First-principles data

We ran LDA on RuCu3Al8 (#21) and found that its electronic DOS in a window of about ±0.4 eV centered on the Fermi energy is 0.396 states/eV per atom.
When alpha-bismuth ferrite is calculated with optB88-vdW, the largest local spin magnetic moment μ_spin is 3.614 μB. Experiment gives it an ordered moment of 3.75 μB (R3c, for Fe).
We ran PBE on the (100) CoSbO4 surface (#119) (5.9 Å film) and found that its work function Φ is 5.60 eV.
When a sheet of MnNi2Cl6 (C2/m) (1 layer) is calculated with rev-vdW-DF2, the largest local spin magnetic moment μ_spin is 4.412 μB.